Calculated properties

TaW5Mo2 [I4/mmm] | DFT (r2SCAN) | bulk resistivity at room temperature 4.7 uOhm cm
Pb2SnS2Te [P-3m1] | DFT (r2SCAN) (remark: without LO-TO splitting) | top zone-centre optical mode 217 1/cm
Br6Li2NaP [No. 148] | DFT-PBEsol | wavenumber of the lowest-lying optical phonon at the Brillouin zone centre (negative if imaginary) 65.83 1/cm | average high-frequency dielectric constant 4.207 | mean long-wavelength refractive index 2.051 | Δn (n_e − n_o) -0.259
B5P3Sb2 [R3m], +2% biaxial strain in the (0001) plane | DFT (r2SCAN) (remark: without LO-TO splitting) | top zone-centre optical mode 785 1/cm
SrSn4Se2S3 [Imm2] | DFT-PBEsol | atomic volume 25.5 Å³ per atom
arsenopyrite-type IrN2, -1.5% [100] uniaxial strain | GAM | atomic volume 9.3 Å³ per atom
InO6ScSnSr [No. 146] | DFT (r2SCAN) | calculated smallest valence-to-conduction band gap at the same k-point 3.302 eV
In2PdZr [No. 123] | DFT (r2SCAN) | product of resistivity and electron mean free path in the ab plane 14.93 10⁻¹⁶ Ω m² | ρλ product along [001] 14.52 10⁻¹⁶ Ω m²
RbAgZnSe2 [Cmme] | DFT (LDA) (remark: doubtful) | hole effective mass m_h* harmonically averaged over directions 0.473 m₀
ordered CdS0.75Te0.25 [No. 8], -1% [100] uniaxial strain | PET-OMAD-S (machine-learned potential) (remark: without LO-TO splitting) | top zone-centre optical mode 279 1/cm
ScZr3 [P4/mmm] | DFT (r2SCAN) | electronic density of states near the Fermi level (within about 0.2 eV) 1.440 states/eV per atom | ⟨v_F⟩ 2.528 10⁵ m/s | direction-averaged Drude plasma frequency 3.846 eV | bare in-plane plasma frequency ω_p,ab 4.015 eV | ω_p ∥ c 3.485 eV | product of resistivity and electron mean free path, averaged over directions 10.74 10⁻¹⁶ Ω m²
BeCd3SeTe3 [No. 160] | MACE-MPA-0+D3(BJ) (machine-learned potential) | bulk modulus K 48 GPa
AuGeRh2 [No. 123] | hybrid DFT (HSE06) | formation energy -0.19 eV per atom
HfS2 [R-3m], +0.5% uniaxial strain along [0001] | vdW-DF-C09 | atomic volume 22.0 Å³ per atom
AgSbSn [No. 38] | hybrid DFT (HSE06) (remark: doubtful: it includes the strain energy of another functional's geometry) | formation energy 0.13 eV per atom
MgHgTe2 [I-42d], at 1 GPa | EV93 | average high-frequency dielectric constant 7.643 | mean long-wavelength refractive index 2.765